Within HSE12s, AlNbZr [I4/mmm, no. 139] is found to have a calculated VBM–CBM gap of 0.0 eV.